DFT results

According to DFT-PBEsol, LiAlCu6 (P4/mmm) has a computed band gap of 0.00 eV.